First-principles data

Crystal  Symmetry  Theory  Result
NaP7  #142  r2SCAN meta-GGA  field gradient Vzz (Na) -1.05 ×10²¹ V/m²; field gradient's asymmetry (Na) 0.03; quadrupole coupling size (Na) 2.64 MHz; highest NQR line (Na) 1.32 MHz
Ca3Zn  #62  r2SCAN meta-GGA  field gradient Vzz (Zn) -2.65 ×10²¹ V/m²; field gradient's asymmetry (Zn) 0.55; quadrupole coupling size (Zn) 7.80 MHz; highest NQR line (Zn) 2.22 MHz